With hybrid DFT (HSE06), we obtain for a neutral titanium vacancy (V_Ti) in ZrTiO4 in No. 26 (periodic cell with 24 atoms) a theoretical E_gap (HOMO-LUMO) of 2.026 eV, a total spin moment per cell of 2 Bohr magnetons and a highest spin moment of any atom of 0.933 Bohr magnetons.